Simulation summary

AuGeSb (F-43m), +2% [110] uniaxial strain by HSE06 => N(E) within ~0.2 eV of EF 0.194 states/eV per atom, average Fermi velocity 9.039 10⁵ m/s